Computed values

B11 ZrAg [P4/nmm], (001) surface, ending in Ag over Zr by r²SCAN => perpendicular relaxation of the outermost silver atoms away from the slab's central plane 0.04 angstrom
(31-1) Ti<sub>2</sub>Hf<sub>2</sub>N<sub>3</sub> surface [C2/m], top layer Ti, then Hf<sub>2</sub>N<sub>3</sub> by r²SCAN => perpendicular relaxation of the outermost titanium atoms away from the slab's central plane -0.11 angstrom
(01-15) Co<sub>2</sub>Fe<sub>2</sub>Ge surface [R-3m], top layer Co2Fe2Ge, then Co2Fe2Ge by r²SCAN => perpendicular relaxation of the outermost cobalt atoms away from the slab's central plane -0.07 angstrom, perpendicular relaxation of the outermost iron atoms away from the slab's central plane -0.03 angstrom, perpendicular relaxation of the outermost germanium atoms away from the slab's central plane 0.14 angstrom
icosahedral boron arsenide (B<sub>6</sub>As), (0001) surface, top layer 3 B, then As by r²SCAN => perpendicular relaxation of the outermost boron atoms away from the slab's central plane -0.19 angstrom
(010) marinite Li<sub>2</sub>MnS<sub>2</sub>O<sub>8</sub> surface, top layer O (out of LiO<sub>2</sub>), then SO, LiO (out of LiO<sub>2</sub>) and O by r²SCAN+U => perpendicular relaxation of the outermost oxygen atoms away from the slab's central plane -0.41 angstrom
(001) Au<sub>3</sub>YSi<sub>2</sub> surface [C2/m], top layer Au, then Au and Si by r²SCAN => perpendicular relaxation of the outermost gold atoms away from the slab's central plane -0.06 angstrom
(210) YSi surface [Pnma], top layer Si, then Y by r²SCAN => perpendicular relaxation of the outermost silicon atoms away from the slab's central plane 0.01 angstrom
Mg6SeS5 [C2/m], (10-1) surface, ending in Mg6SeS5 over Mg6SeS5 by r²SCAN => perpendicular relaxation of the outermost magnesium atoms away from the slab's central plane -0.12 angstrom, perpendicular relaxation of the outermost sulfur atoms away from the slab's central plane 0.05 angstrom, perpendicular relaxation of the outermost selenium atoms away from the slab's central plane 0.21 angstrom
(111) beta-Y<sub>2</sub>Si<sub>2</sub>O<sub>7</sub> surface, top layer O, then YO by r²SCAN => perpendicular relaxation of the outermost oxygen atoms away from the slab's central plane -0.28 angstrom
(010) Zr<sub>2</sub>La<sub>2</sub>O<sub>7</sub> surface [Cmc2<sub>1</sub>], top layer LaO, then O by r²SCAN => perpendicular relaxation of the outermost oxygen atoms away from the slab's central plane -0.07 angstrom, perpendicular relaxation of the outermost lanthanum atoms away from the slab's central plane -0.77 angstrom
V4W4Mo3 [C2/m], (311) surface, ending in V4W4Mo3 over V4W4Mo3 by r²SCAN => perpendicular relaxation of the outermost vanadium atoms away from the slab's central plane -0.10 angstrom, perpendicular relaxation of the outermost molybdenum atoms away from the slab's central plane -0.05 angstrom, perpendicular relaxation of the outermost tungsten atoms away from the slab's central plane -0.05 angstrom
(10-10) CrMn<sub>3</sub>S<sub>6</sub> surface [R-3], top layer CrMn3S6, then CrMn3S6 by r²SCAN => perpendicular relaxation of the outermost chromium atoms away from the slab's central plane -0.49 angstrom
(130) Pd<sub>3</sub>Te<sub>2</sub> surface [Cmcm], top layer Pd, then Te by r²SCAN => perpendicular relaxation of the outermost palladium atoms away from the slab's central plane -1.05 angstrom
(110) brownmillerite Fe<sub>2</sub>Sr<sub>2</sub>O<sub>5</sub> surface [Ima2], top layer a half layer of Fe, then SrO by r²SCAN+U => perpendicular relaxation of the outermost iron atoms away from the slab's central plane -0.51 angstrom
(010) ScNiLa<sub>2</sub>O<sub>6</sub> surface [P2<sub>1</sub>/c], top layer O, then O and La<sub>2</sub>NiScO<sub>2</sub> by r²SCAN+U => perpendicular relaxation of the outermost oxygen atoms away from the slab's central plane -0.31 angstrom
(001) Au<sub>2</sub>ThGe<sub>2</sub> surface [I4/mmm], top layer a half layer of Au, then Ge by r²SCAN => perpendicular relaxation of the outermost gold atoms away from the slab's central plane -0.72 angstrom